Simulation summary

rev-vdW-DF2 gives CH3NH2 on η2-CuAl(001) with mixed Al/Cu termination (cell axes ordered b < c < a) a shortest N–Al bond length between adsorbate and surface of 2.06 Å, a length of the C–H bond in the adsorbed state of 1.10 Å, a length of the C–N bond in the adsorbed state of 1.49 Å and a length of the N–H bond in the adsorbed state of 1.03 Å.